Task: estimate the PBE with spin-orbit coupling, by independent particles and with the shift to HSE06's gap, at 589 nm result for cesium uranate (Cs$_{2}$UO$_{4}$) [I4/mmm, no. 139] (gap: HSE06, wavelength: 589, thickness: 500).
Answer: refractive index n at 589 nm with SOC (below the direct band gap) 1.99 and Δn at 589 nm (with SOC, for hν < direct E$_{g}$) 0.008